We ran r²SCAN+rVV10 on polar orthorhombic Hf0.25Zr0.75O2 (space group 29) with a cation-site Ti fraction of 3.12% (cell relaxed to zero stress, single Zr24Hf7TiO64 SQS, lowest-energy polarization inversion path found with no imposed uniformity, 32 f.u.) (remark: not checked against measurements; its saddle is one of uniform reversal) and found that its switching barrier is 43.9 meV per formula unit. When Pca2₁ HfO2 with 3.12% Sr on cation sites, compensated by vacancies on 1.56% of O sites ((001) epitaxial film, biaxial strain of +2%, alloy modelled by one Hf31SrO63 SQS, spatially uniform switching via a tetragonal structure) is calculated with LDA (remark: not checked against measurements; the tetragonal structure is no minimum here, so the path may pass by others), the switching barrier is 63.5 meV per formula unit, the energy of the reversed state relative to the start, with the dopants left in place is 21.3 meV per formula unit and the spontaneous polarization (half the charge switched along c) is 46.2 μC/cm². When polar orthorhombic (Pca21) HfO2 with Gd on 12.5% of the cation sites and F on 6.25% of the anion sites (stress-free, one quasi-random Hf28Gd4O60F4 cell, uniform polarization reversal with the polar and spacer layers swapping roles) is calculated with r²SCAN+rVV10 (remark: not checked against measurements; another path to the same state is lower), the switching barrier is 114.1 meV per formula unit. We ran HSE06 on r²SCAN+rVV10 geometries on polar orthorhombic (Pca21) Hf0.5Zr0.5O2 with Li on 6.25% of the cation sites and compensating vacancies on 4.69% of the O sites (stress-free, one quasi-random Hf15Zr15Li2O61 cell, lowest unconstrained path found for polarization reversal in 32 formula units) (remark: not checked against measurements; the polar phase is strongly distorted) and found that its switching barrier is 10.2 meV per formula unit.